Calculated properties

Within DFT (LDA), the (100) face of Cu8Se [I4/mmm] (7.8 Å film) is found to have a calculated bandgap of 0.00 eV.

A (100) film of CsAgBr2 (about 10 Å thick, with Li for the outermost Ag) was studied in PBEsol+D3(BJ), where its ionisation energy equals 5.19 eV.

Ni incorporated on the Ir sublattice (site 3 of 3) in Ca2Ir5B4 [Fmmm] (1 in 15) was studied in DFT (r2SCAN), where its lattice constant a equals 5.460 Å, its lattice parameter b equals 9.847 Å, its length of lattice vector c equals 11.21 Å, its average distance from the impurity site to the 4 nearest atoms equals 2.108 Å and its relative variation of the volume per atom equals -0.936 %.

Within DFT (r2SCAN), Hf2CoAu [P21/m] is found to have an electronic density of states near the Fermi level (within about 0.2 eV) of 0.550 states/eV per atom.

Within MACE-MPA-0 (machine-learned potential), a neutral vacant Te site (site 1 of 2) in CsCrTe2 [R3m] (28-atom cell, from the pure elements) is found to have a formation energy E_f of 1.84 eV.

A (001) film of WCr (about 12 Å thick, with Mo for the outermost W) was studied in HISS, where its electronic density of states near the Fermi level (within about 0.2 eV) equals 0.492 states/eV per atom.

Within SCAN, the (11-20) face of ordered GeSe0.5Te0.5 [R3m] (8.2 Å film) is found to have an ionisation energy of 4.95 eV.

Within B1WC, a neutral vacant N site (2-fold site) in BaN3Cl [P21/m] (30-atom cell) is found to have a calculated largest eigenvalue gap in the neighborhood of the Fermi level of 3.709 eV, a calculated electronic gap between occupied and empty levels of 1.669 eV and a M_tot per cell of 1 μ_B.

Within DFT (LDA), B incorporated on the Ga sublattice in InGa2Al3P6 [P1] (1 in 6) is found to have a calculated largest eigenvalue gap in the neighborhood of the Fermi level of 1.433 eV and a calculated electronic gap between occupied and empty levels of 1.433 eV.

Within r2SCAN+rVV10, Mn2Pd3 [I4/mmm] (remark: not the ground state) is found to have an E_f of -0.44 eV/atom.

Within PET-OMat-S (machine-learned potential), MoPtPdNi [P4mm] is found to have a lowest ω_opt(Γ) (< 0 if imaginary) of 96.39 cm⁻¹.

Within DFT-PBEsol, the (11-20) surface of Pb2CGe [R3m] (8.1 Å film) is found to have a conduction band minimum below the vacuum level of 3.84 eV.

A neutral vacant Mg site in MgZn2Te3 [Cmc21] (24-atom cell) was studied in DFT (LDA) (remark: doubtful), where its M_tot per cell equals 0.307 μ_B and its largest local spin magnetic moment μ_spin equals 0.141 μ_B.

Within DFT-PBEsol, a neutral vacant O site in Ba2WAlO6 [I4/mmm] (30-atom cell, from the pure elements) is found to have a formation energy E_f of 6.14 eV.

Within MS0, Li2RaGeTeSe3 [Cm] (remark: doubtful: it includes the strain energy of another functional's geometry) is found to have an energy relative to the composition-weighted average of Li2RaGeSe4 and Li2RaGeTe4 in their I-42m forms of 11.45 meV atom⁻¹.

Within DFT-PBEsol, WRuNi2 [I4/mmm] is found to have a calculated bandgap of 0.00 eV.